Calculated properties

Formula	Symmetry	Functional	Remark	Total magnetic moment per atom [μB per atom]
α-KTe	-	GGA-PBE	-	0.0
B2 Nb1 Ni2 Re1	Pmn21	GGA-PBE	-	0.0
B3 Mo4 Ni1	I4/mcm	r²SCAN	-	0.0
Li3MgTaO5	P-1	GGA-PBE	-	0.0
NiAs-type VP	P63/mmc	r²SCAN	-	0.0
H3 Y2	F-43m	r²SCAN	-	0.1
KCuCoS2	I-4m2	r²SCAN	-	0.0
Be1 Ni1 Si1 Tm1	Cmcm	GGA-PBE	4f moments left out	0.0
Hg2 O6 Rh1 Ta1	R32	r²SCAN	-	0.0
As2SeS2	C2/c	rev-vdW-DF2	-	0.0
YCo3P2	P6/mmm	r²SCAN	-	0.0
Ca1 Co2 O4	Cmcm	r²SCAN+U	-	0.0
Br1 Cs1 F2 Tl2	P63/mmc	r²SCAN+rVV10	-	0.0
Ba2 Ga2 In4 S11	P1	r²SCAN+rVV10	-	0.0
elpasolite Cs2NaGdCl6	-	GGA-PBE	-	0.7
Ag1 Au1 Cl4	I4/m	rev-vdW-DF2	-	0.0